Calculated properties

r²SCAN run on TlNdO3 (Ibca, orthorhombic) finished: bulk modulus = 121 GPa
r²SCAN run on Fe3(BO3)2 (Pnnm) finished: total magnetic moment per atom = 0.0 Bohr magnetons per atom